Computed values

PET-OMat-S (machine-learned potential) gives ZnCN2 [I-4m2] an elastic stiffness c44 of 12.57 GPa, a Poisson's ratio (Hill) of 0.384, a longitudinal acoustic velocity (polycrystalline average) of 5.792 km s⁻¹, a transverse wave speed cT in a polycrystalline solid of 2.515 km s⁻¹ and a Debye temperature from elastic constants of 355.3 K.
r2SCAN+SOC predicts that Al3 As5 B1 Ga1 [R3m] (+1.5% biaxial strain in the (0001) plane, other dimensions held) has a calculated lowest direct bandgap of 0.296 eV.
DFT-r2SCAN predicts that AgGa3As2Se2 [P-4m2] has an incompressibility of 64 GPa.
r2SCAN+D3(BJ)-ATM gives La2ScAlO6 [P-6m2] a formation enthalpy of -3.14 eV per atom.
PET-OMAD-S (machine-learned potential) predicts that Be4CdS5 [I-4m2] (remark: without LO-TO splitting) has a highest optical phonon frequency at Γ of 630 1/cm.
DFT-HSE06 predicts that As1 K2 Li1 [R3m] has a calculated lowest direct bandgap of 0.802 eV.
DFT-r2SCAN predicts that C3 Ta1 Ti5 [R3] has a D(E) averaged from about 0.2 eV below to about 0.2 eV above EF of 0.888 states/eV per atom.
DFT-r2SCAN predicts that SrIn2O4 [Pnma] (-3% biaxial strain in the (010) plane) has a min. optical phonon freq. at Γ (imag. as negative) of 75.91 1/cm, a mean clamped-ion dielectric constant of 4.176 and a directionally averaged long-wavelength refractive index of 2.044.
DFT-PBEsol gives Al3 Mo1 Y4 [I4/mmm] a min. optical phonon freq. at Γ (imag. as negative) of 32.58 1/cm.
DFT-PBEsol gives Cu3 In2 Zr2 [R-3m] a min. optical phonon freq. at Γ (imag. as negative) of 33.80 1/cm.
optB86b-vdW predicts that Cl3 Sn1 Tl1 [R-3] has a calculated lowest direct bandgap of 3.248 eV.
SevenNet-l3i5 (machine-learned potential) predicts that ordered CsGaSe0.5Te1.5 [C2] has a min. optical phonon freq. at Γ (imag. as negative) of 28.52 1/cm.
DFT-r2SCAN gives Sc2 V1 Zn1 [P4/mmm] (remark: not the ground state; doubtful) a crystallographic density Dx of 4.660 g/cm³, an average nearest-neighbor distance of 2.911 Å, an a of 3.077 Å, a c-axis length of 7.760 Å and a V-site bond length averaged over the 12 nearest neighbours of 2.975 Å.
DFT-r2SCAN gives Pb1 Se6 Te1 Zr1 [Cm] a formation enthalpy of -0.54 eV per atom.
SevenNet-l3i5 (machine-learned potential) gives ordered PtSi0.5Ge1.5 [Pn-3m] a transverse wave speed cT in a polycrystalline solid of 0.922 km s⁻¹ and a Debye temperature from elastic constants of 120.5 K.
vdW-DF3-opt1 gives Ca1 F2 [Fm-3m] (+3.38% shear strain between [110] and [001]) an E_strained − E_unstrained of 1.615 meV atom⁻¹ and a τ_shear of 1.155 GPa.